orthorhombic barium disilicate (Pmn2_1) (ion: Pb2+) was studied in r2SCAN with spin-orbit coupling, ΔSCF, where its Stokes shift of the Pb²⁺ emission equals 1.58 eV.